First-principles data

orthorhombic La₂Ag₃Al in Fmmm
functional: r²SCAN
mean La Bader volume: 23.6 Å³
mean Ag Bader volume: 26.5 Å³
mean Al Bader volume: 20.4 Å³

ScAuAl2 in Cmcm
functional: r²SCAN
mean Sc Bader volume: 12.1 Å³
mean Au Bader volume: 32.9 Å³
mean Al Bader volume: 13.6 Å³

Gd2Te4SO14 in P-1
functional: r²SCAN
mean Gd Bader volume: 14.1 Å³
mean Te Bader volume: 18.7 Å³
mean S Bader volume: 3.5 Å³
mean O Bader volume: 14.5 Å³

NaMgF3 in Pnma
functional: r²SCAN
mean Na Bader volume: 8.0 Å³
mean Mg Bader volume: 4.4 Å³
mean F Bader volume: 14.4 Å³

trigonal RbKUCl₆ in P3̄1c
functional: r2SCAN+U
mean Rb Bader volume: 29.8 Å³
mean K Bader volume: 22.0 Å³
mean U Bader volume: 19.1 Å³
mean Cl Bader volume: 37.4 Å³

orthorhombic Ca₃In₂Bi₄ in Pnnm
functional: r2SCAN+rVV10
mean Ca Bader volume: 15.8 Å³
mean In Bader volume: 27.9 Å³
mean Bi Bader volume: 46.8 Å³

orthorhombic InSnBr₂Cl in Imm2
functional: r2SCAN+rVV10
mean In Bader volume: 23.2 Å³
mean Sn Bader volume: 25.2 Å³
mean Br Bader volume: 34.7 Å³
mean Cl Bader volume: 27.8 Å³

rhombohedral NaLi₅Sn₄ in R3m
functional: r²SCAN
mean Na Bader volume: 10.4 Å³
mean Li Bader volume: 4.3 Å³
mean Sn Bader volume: 47.7 Å³

orthorhombic Ni₃Ge₂ in Cmcm
functional: r²SCAN
mean Ni Bader volume: 11.8 Å³
mean Ge Bader volume: 14.3 Å³

orthorhombic Cs₃RbAu₄ in Pmmm
functional: r²SCAN
mean Cs Bader volume: 35.5 Å³
mean Rb Bader volume: 28.2 Å³
mean Au Bader volume: 42.1 Å³

Na2Ti3Cl8 in C2/m
functional: r2SCAN+U
mean Na Bader volume: 9.8 Å³
mean Ti Bader volume: 12.0 Å³
mean Cl Bader volume: 31.4 Å³

monoclinic La₄SbTe₂S in P2/m
functional: r2SCAN+rVV10
mean La Bader volume: 24.3 Å³
mean Sb Bader volume: 41.9 Å³
mean Te Bader volume: 42.7 Å³
mean S Bader volume: 30.5 Å³

trigonal Y₄CNS₂ in P3̄m1
functional: r²SCAN
mean Y Bader volume: 14.3 Å³
mean C Bader volume: 20.4 Å³
mean N Bader volume: 17.8 Å³
mean S Bader volume: 26.4 Å³

tetragonal Mg₂RhIn in I4̄m2
functional: r²SCAN
mean Mg Bader volume: 6.1 Å³
mean Rh Bader volume: 30.7 Å³
mean In Bader volume: 27.2 Å³

PtSi in Cmcm
functional: r²SCAN
mean Pt Bader volume: 22.4 Å³
mean Si Bader volume: 9.7 Å³

HfTiMoAl in F-43m
functional: r²SCAN
mean Hf Bader volume: 15.7 Å³
mean Ti Bader volume: 11.3 Å³
mean Mo Bader volume: 24.0 Å³
mean Al Bader volume: 18.0 Å³

monoclinic Rb₂ZnSbH in P2₁/m
functional: r2SCAN+rVV10
mean Rb Bader volume: 31.9 Å³
mean Zn Bader volume: 22.0 Å³
mean Sb Bader volume: 54.7 Å³
mean H Bader volume: 15.8 Å³

rhombohedral CaYMg₁₇ in R3m
functional: r²SCAN
mean Ca Bader volume: 18.2 Å³
mean Y Bader volume: 24.2 Å³
mean Mg Bader volume: 17.2 Å³

Bi2TiO5 in Cmc21
functional: r²SCAN
mean Bi Bader volume: 19.5 Å³
mean Ti Bader volume: 8.4 Å³
mean O Bader volume: 15.4 Å³

orthorhombic Sm₂CuAs₃O in Pnma
functional: r²SCAN
mean Sm Bader volume: 17.5 Å³
mean Cu Bader volume: 13.1 Å³
mean As Bader volume: 24.8 Å³
mean O Bader volume: 14.5 Å³

SrCaGa2N2 in P4mm
functional: r²SCAN
mean Sr Bader volume: 16.6 Å³
mean Ca Bader volume: 13.1 Å³
mean Ga Bader volume: 19.1 Å³
mean N Bader volume: 18.0 Å³

monoclinic Ca₂Mg₃Ir₂Ga in Cm
functional: r²SCAN
mean Ca Bader volume: 15.0 Å³
mean Mg Bader volume: 10.6 Å³
mean Ir Bader volume: 43.1 Å³
mean Ga Bader volume: 22.7 Å³

cubic ZrPdAgZn in F4̄3m
functional: r²SCAN
mean Zr Bader volume: 13.7 Å³
mean Pd Bader volume: 20.7 Å³
mean Ag Bader volume: 19.3 Å³
mean Zn Bader volume: 14.3 Å³

Ca3Cu2Zn3 in Cmcm
functional: r²SCAN
mean Ca Bader volume: 15.2 Å³
mean Cu Bader volume: 22.7 Å³
mean Zn Bader volume: 25.7 Å³

monoclinic C₄H₁₄O₈P₂Zn in C2/c
functional: r2SCAN+rVV10
mean Zn Bader volume: 10.9 Å³
mean H Bader volume: 4.5 Å³
mean C Bader volume: 9.5 Å³
mean P Bader volume: 3.5 Å³
mean O Bader volume: 18.0 Å³

tetragonal YCo₂Zn₉ in I4₁/amd
functional: r²SCAN
mean Y Bader volume: 16.6 Å³
mean Co Bader volume: 13.8 Å³
mean Zn Bader volume: 14.7 Å³

orthorhombic Rh₂SiBi in Pmc2₁
functional: r²SCAN
mean Rh Bader volume: 18.4 Å³
mean Si Bader volume: 12.7 Å³
mean Bi Bader volume: 21.1 Å³

tetragonal Mg₂PtAg in P4/mmm
functional: r²SCAN
mean Mg Bader volume: 5.6 Å³
mean Pt Bader volume: 28.8 Å³
mean Ag Bader volume: 27.0 Å³

tetragonal SrFeRhGe₂ in I4̄m2
functional: r²SCAN
mean Sr Bader volume: 17.9 Å³
mean Fe Bader volume: 14.1 Å³
mean Rh Bader volume: 20.6 Å³
mean Ge Bader volume: 20.8 Å³

monoclinic La₂Mn₁₂GaGe₁₁ in Cm
functional: r²SCAN
mean La Bader volume: 20.2 Å³
mean Mn Bader volume: 13.0 Å³
mean Ga Bader volume: 18.0 Å³
mean Ge Bader volume: 19.9 Å³

rhombohedral FeTi₂(PO₄)₃ in R3̄c
functional: r2SCAN+U
mean Fe Bader volume: 10.9 Å³
mean Ti Bader volume: 7.3 Å³
mean P Bader volume: 2.8 Å³
mean O Bader volume: 15.4 Å³

tetragonal Cs₅BrCl₄ in I4/m
functional: r2SCAN+rVV10
mean Cs Bader volume: 40.2 Å³
mean Br Bader volume: 46.6 Å³
mean Cl Bader volume: 40.1 Å³